First-principles data

| formula | case | method | remark | dissociation energy (T = 0 K) [eV] |
|---|---|---|---|---|
| gas-phase dissociation SiCl2(NCMe)⁻ (in loosely held pieces) → SiCl2⁻ + MeCN | NCMe: acetonitrile | ωB97M-V//ωB97X-D3(BJ) | not checked against measurements | 0.51 |
| the gas-phase dissociation Te(NMe2)(OH)⁻ → Te(OH)⁻ + NMe2 | - | ωB97M-V//ωB97X-D3(BJ) | not checked against measurements | 0.80 |
| gas-phase dissociation GeCl2(PMe3)⁻ → GeCl(PMe3) + Cl⁻ | - | ωB97M-V//ωB97X-D3(BJ) | not checked against measurements | 1.03 |
| reaction WCl3(OH)⁺(g) → WCl3(g) + OH⁺(g) | - | ωB97M-V//ωB97X-D3(BJ) | not checked against measurements | 9.36 |
| gas-phase fragmentation [SiClBrI2]⁺ (rearranged structure) → [SiClBrI]⁺ + I | - | ωB97M-V//ωB97X-D3(BJ) | not checked against measurements | 1.00 |
| the gas-phase dissociation IrCp(CO)2⁻ → Ir(CO)2⁻ + Cp | - | ωB97M-V//ωB97X-D3(BJ) | not checked against measurements; far from the other functionals | 2.47 |
| separation of Ga(OH)⁺ into Ga⁺ and OH fragments in vacuum | - | ωB97M-V//ωB97X-D3(BJ) | not checked against measurements | 0.93 |
| gas-phase dissociation [(InH3)2]⁺ (in loosely held pieces) → InH3⁺ (as loosely held pieces) + InH3 | - | ωB97M-V//ωB97X-D3(BJ) | not checked against measurements | 2.63 |